Simulation summary

reaction C2H2* → 2 CH* on Ir(111) precovered with 7.8 CH per nm², 1.03 nm² cell
functional: rev-vdW-DF2
remark: the barrier may be too high, as the path starts above the reactants' lowest state
breaking C–C bond length in the transition state: 2.23 Å
ν‡ (magnitude of the imaginary frequency, fixed slab): 268 cm^-1
net Bader charge on the adsorbate in the activated complex: -0.51 e
E_ZPE(TS) − E_ZPE(IS): -0.07 eV

the reaction CCCCC* → CCC* + C2* on Rh(211)
functional: rev-vdW-DF2
breaking C–C bond length in the transition state: 1.95 Å
ν‡ (magnitude of the imaginary frequency, fixed slab): 379 cm^-1
net Bader charge on the adsorbate in the activated complex: -1.23 e
E_ZPE(TS) − E_ZPE(IS): -0.05 eV

the reaction cyclo[C(CHC)CHCHCHCH]* → CHCHC(CHC)CHCH* on Co(0001)
functional: rev-vdW-DF2
breaking C–C bond length in the transition state: 2.01 Å
ν‡ (magnitude of the imaginary frequency, fixed slab): 401 cm^-1
net Bader charge on the adsorbate in the activated complex: -1.29 e
E_ZPE(TS) − E_ZPE(IS): -0.09 eV

*CCCCC → *CCC + *C2 on the Si-terminated (10-12) facet of NbSi2
functional: rev-vdW-DF2
remark: the surface itself rearranges
breaking C–C bond length in the transition state: 1.85 Å
ν‡ (magnitude of the imaginary frequency, fixed slab): 414 cm^-1
net Bader charge on the adsorbate in the activated complex: -4.01 e
E_ZPE(TS) − E_ZPE(IS): -0.09 eV

cyclo[C(CH2CH3)(O)CHCHCHCHCH]_ad → CH3CH2C(O)CHCHCHCHCH_ad on the (110) surface of Mo
functional: rev-vdW-DF2
breaking C–C bond length in the transition state: 2.02 Å
ν‡ (magnitude of the imaginary frequency, fixed slab): 261 cm^-1
net Bader charge on the adsorbate in the activated complex: -1.76 e
E_ZPE(TS) − E_ZPE(IS): -0.07 eV

reaction chain-C6* → CCCCC* + C* on Al/Ir-terminated IrAl(110), chain-C6: a chain of bare carbon atoms
functional: rev-vdW-DF2
breaking C–C bond length in the transition state: 2.16 Å
ν‡ (magnitude of the imaginary frequency, fixed slab): 329 cm^-1
net Bader charge on the adsorbate in the activated complex: -2.50 e
E_ZPE(TS) − E_ZPE(IS): -0.06 eV

*CH2CN → *CH2 + *CN on the Si-terminated (10-12) facet of TaSi2
functional: rev-vdW-DF2
remark: the surface itself rearranges
breaking C–C bond length in the transition state: 1.95 Å
ν‡ (magnitude of the imaginary frequency, fixed slab): 173 cm^-1
net Bader charge on the adsorbate in the activated complex: -2.18 e
E_ZPE(TS) − E_ZPE(IS): -0.06 eV

CCCC* → CCC* + C* on Al/Rh-terminated RhAl(110)
functional: rev-vdW-DF2
breaking C–C bond length in the transition state: 2.10 Å
ν‡ (magnitude of the imaginary frequency, fixed slab): 361 cm^-1
net Bader charge on the adsorbate in the activated complex: -2.45 e
E_ZPE(TS) − E_ZPE(IS): -0.06 eV

reaction C6H6* → CHCHCHCHCHCH* on Ni(111)
functional: rev-vdW-DF2
breaking C–C bond length in the transition state: 2.09 Å
ν‡ (magnitude of the imaginary frequency, fixed slab): 363 cm^-1
net Bader charge on the adsorbate in the activated complex: -0.62 e
E_ZPE(TS) − E_ZPE(IS): -0.10 eV

elementary step chain-C6* → 2 CCC* on Mo3Si(110) (Si termination), chain-C6: a chain of bare carbon atoms
functional: rev-vdW-DF2
remark: a much lower path may exist
breaking C–C bond length in the transition state: 1.85 Å
ν‡ (magnitude of the imaginary frequency, fixed slab): 464 cm^-1
net Bader charge on the adsorbate in the activated complex: -3.79 e
E_ZPE(TS) − E_ZPE(IS): -0.13 eV

reaction cyclo[C(CHCH)CCCHCH]* → cyclo[C(CH)CCCHCH]* + CH* on Si-terminated NiSi2(111)
functional: rev-vdW-DF2
remark: the surface itself rearranges
breaking C–C bond length in the transition state: 2.28 Å
ν‡ (magnitude of the imaginary frequency, fixed slab): 67 cm^-1
net Bader charge on the adsorbate in the activated complex: -3.93 e
E_ZPE(TS) − E_ZPE(IS): -0.07 eV

scission of surface-bound CCCCC into surface-bound CCC and C2 on the Al/Ni termination of NiAl(110)
functional: rev-vdW-DF2
breaking C–C bond length in the transition state: 2.00 Å
ν‡ (magnitude of the imaginary frequency, fixed slab): 457 cm^-1
net Bader charge on the adsorbate in the activated complex: -3.60 e
E_ZPE(TS) − E_ZPE(IS): -0.02 eV

elementary step chain-C6* → 2 CCC* on CoSi2(111) (Si termination), chain-C6: a chain of bare carbon atoms
functional: rev-vdW-DF2
remark: the surface itself rearranges; a much lower path may exist
breaking C–C bond length in the transition state: 2.08 Å
ν‡ (magnitude of the imaginary frequency, fixed slab): 458 cm^-1
net Bader charge on the adsorbate in the activated complex: -4.48 e
E_ZPE(TS) − E_ZPE(IS): -0.10 eV

the reaction cyclo[C(CHC)CCCHCHCH]* → CCHCHCHC(C)CHC* on Ru(10-11)
functional: rev-vdW-DF2
remark: the barrier may be far too high, as the path may not begin at the reactant's lowest pose
breaking C–C bond length in the transition state: 2.37 Å
ν‡ (magnitude of the imaginary frequency, fixed slab): 87 cm^-1
net Bader charge on the adsorbate in the activated complex: -1.35 e
E_ZPE(TS) − E_ZPE(IS): -0.06 eV

the reaction CHCHCCH* → C2H2* + CHC* on Si-terminated IrSi(011) (axes b < a < c)
functional: rev-vdW-DF2
breaking C–C bond length in the transition state: 2.21 Å
ν‡ (magnitude of the imaginary frequency, fixed slab): 300 cm^-1
net Bader charge on the adsorbate in the activated complex: -1.62 e
E_ZPE(TS) − E_ZPE(IS): -0.13 eV

scission of surface-bound CH2CHCH2 into surface-bound CH2CH and CH2 on the Co/Si termination of CoSi(100)
functional: rev-vdW-DF2
remark: the barrier may be too low, as DFT didn't follow the whole path
breaking C–C bond length in the transition state: 2.31 Å
ν‡ (magnitude of the imaginary frequency, fixed slab): 157 cm^-1
net Bader charge on the adsorbate in the activated complex: -1.10 e
E_ZPE(TS) − E_ZPE(IS): -0.11 eV

the reaction CHCCC* → CCC* + CH* on Al-terminated θ-CuAl2(001)
functional: rev-vdW-DF2
remark: the surface itself rearranges
breaking C–C bond length in the transition state: 2.11 Å
ν‡ (magnitude of the imaginary frequency, fixed slab): 425 cm^-1
net Bader charge on the adsorbate in the activated complex: -4.13 e
E_ZPE(TS) − E_ZPE(IS): -0.09 eV

loss of a C atom from CH3C* to the W(110) surface, leaving CH3* + C*
functional: rev-vdW-DF2
breaking C–C bond length in the transition state: 2.13 Å
ν‡ (magnitude of the imaginary frequency, fixed slab): 510 cm^-1
net Bader charge on the adsorbate in the activated complex: -1.34 e
E_ZPE(TS) − E_ZPE(IS): -0.09 eV

the reaction CH3C(C)CH2* → CH3CC* + CH2* on Al-terminated Al3Ta(110)
functional: rev-vdW-DF2
breaking C–C bond length in the transition state: 2.21 Å
ν‡ (magnitude of the imaginary frequency, fixed slab): 285 cm^-1
E_ZPE(TS) − E_ZPE(IS): -0.08 eV

C2H5* → CH3* + CH2* on TiSi(210) (Si-term., b < c < a)
functional: rev-vdW-DF2
breaking C–C bond length in the transition state: 2.25 Å
ν‡ (magnitude of the imaginary frequency, fixed slab): 427 cm^-1
net Bader charge on the adsorbate in the activated complex: -1.19 e
E_ZPE(TS) − E_ZPE(IS): -0.15 eV

the reaction CHCC* → CH* + C2* on Ni-terminated δ-Ni2Si(100) (axes b < a < c)
functional: rev-vdW-DF2
breaking C–C bond length in the transition state: 2.07 Å
ν‡ (magnitude of the imaginary frequency, fixed slab): 293 cm^-1
net Bader charge on the adsorbate in the activated complex: -2.05 e
E_ZPE(TS) − E_ZPE(IS): -0.07 eV